Calculated properties

Task: estimate the BEEF-vdW result for Fe<sub>Co</sub> in LaCoN<sub>3</sub> (C2/m) (doped with 25% iron).
Answer: total spin moment m<sub>s</sub> of the cell 1.001 μB and largest single-site spin moment (m<sub>max</sub>) 1.109 μB